Calculated properties

Formula; System; Method; Position of the defect's donor level below E_CBM [eV]; Acceptor level above the VBM [eV]; Deepest defect energy level (above the VBM or below the CBM, whichever is closer) [eV]
alumotantite (aluminium tantalate); fluorine interstitial defect (F_{i}); r2SCAN, against HSE06's band edges; 2.44; 2.52; 2.44